Simulation summary

| Crystal | Space group | System | Functional | Remark | Result |
|---|---|---|---|---|---|
| Fe$_3$Ir$_2$Ni$_3$Pt$_4$ | P2/m | - | DFT-HSE06 | - | theoretical bandgap energy 0.0 eV |
| AgCo$_6$Ni | P4/mmm | - | DFT (LDA) | - | average volume per atom 11 Å³/atom |
| CrH$_6$Li$_3$ | C2/m | - | DFT-r2SCAN | - | average volume per atom 8 Å³/atom |
| Sr2CdAuZn4 | Pm | - | DFT-PBEsol | doubtful: it relaxed to a cell whose proportions differ from the given one's by over 8% | theoretical bandgap energy 0.0 eV |
| C$_7$Si$_6$Sn | Imm2 | - | DFT-HSE06 | - | theoretical minimum direct band gap 1.756 eV |
| Al$_5$Mn$_4$Ni | P4/mmm | - | DFT-r2SCAN | doubtful: it includes the strain energy of another functional's geometry | ΔE$_f$ -0.4 eV/atom |
| CdCr$_2$O$_6$V | R3 | uniaxially strained by +2% along [11-20] | MACE-MPA-0 (machine-learned potential) | - | E$_{strain}$ 2.560 meV per atom; σ$_{uniaxial}$ (tensile > 0) 3.734 GPa |
| TiTa15 | Pm-3m | - | DFT-HSE06 | - | ΔE$_f$ 0.0 eV/atom |